| Compound | Space group | Method | V/N [Å^3/atom] |
|---|---|---|---|
| Ni2Si3P | No. 224 | GGA-PBE | 13.6 |